DFT results

HfV$_{3}$C$_{4}$ (space group Pm$\bar{3}$m, No. 221); RPA@r2SCAN; energy of mixing from HfC and VC in the Fm-3m structure: 125.4 meV/atom